{"formula": "Al3Ga4AgSr2", "sg": "P-4m2, No. 115", "xc": "r2SCAN", "formation energy from the elements [eV atom⁻¹]": -0.39}